First-principles data

At the GLLB-SC level, InGaO3 in R3c (-1.5% biaxial strain in the (0001) plane) (remark: doubtful) shows a hole effective mass (harmonic mean over directions) of 1.735 m_e.
Experimentally, unstrained TiO2 (anatase, I41/amd) has a hole mass of 0.8 m_e (298 K). At the GGA-PBE level, brookite titania (under biaxial strain of +1% in the (001) plane, other dimensions fixed) shows a hole effective mass (harmonic mean over directions) of 1.518 m_e.
At the r²SCAN level, CsRbZrCl$_{6}$ in F-43m (remark: doubtful) shows a hole effective mass (harmonic mean over directions) of 2.167 m_e.
According to r²SCAN, maricite NaMnPO4 in Pnma (-0.5% biaxial strain in the (100) plane) (remark: not the ground state; doubtful) has a hole effective mass (harmonic mean over directions) of 5.399 m_e.
According to GLLB-SC, Ge$_{4}$S$_{2}$SeTe in Pm (biaxially strained by -1% in the (001) plane) has a hole effective mass (harmonic mean over directions) of 0.726 m_e.
At the rev-vdW-DF2 level, HfSSe in C2/m shows a hole effective mass (harmonic mean over directions) of 0.259 m_e.
At the GGA-PBEsol level, Ca$_{3}$BPO$_{3}$ in P6$_{3}$/mmc (remark: doubtful) shows a hole effective mass (harmonic mean over directions) of 1.359 m_e.
According to r²SCAN, ScLa$_{2}$AlO$_{6}$ in R3 has a hole effective mass (harmonic mean over directions) of 1.894 m_e.
According to r2SCAN+D3(BJ), TaNb$_{2}$VO$_{10}$ in Pm (uniaxial [100] strain of -1.5%) (remark: doubtful) has a hole effective mass (harmonic mean over directions) of 2.231 m_e.
According to GGA-PBEsol, potassium strontium orthovanadate in Pnma (biaxially strained by +3% in the (100) plane) (remark: doubtful) has a hole effective mass (harmonic mean over directions) of 2.671 m_e.
At the LDA level, antifluorite dirubidium oxide (remark: doubtful) shows a hole effective mass (harmonic mean over directions) of 2.961 m_e.
At the r²SCAN level, MgSiAs$_{2}$O$_{8}$ in Amm2 (uniaxial [010] strain of -2%) (remark: doubtful) shows a hole effective mass (harmonic mean over directions) of 3.306 m_e.